Calculated properties

Within r2SCAN+U, Sr<sub>2</sub>MnFeO<sub>6</sub> in Cc is found to have a mean atomic volume of 11.9 Å³/atom.
Within DFT-r2SCAN, TiNbIn2 in P4/mmm is found to have a mean atomic volume of 19.1 Å³/atom.
Within r2SCAN+rVV10, Mn<sub>2</sub>SnO<sub>6</sub> in P4<sub>2</sub>/mnm is found to have a mean atomic volume of 10.1 Å³/atom.
RuInGa<sub>2</sub> in P4<sub>2</sub>/mnm was studied in DFT-r2SCAN, where its mean atomic volume equals 18.9 Å³/atom.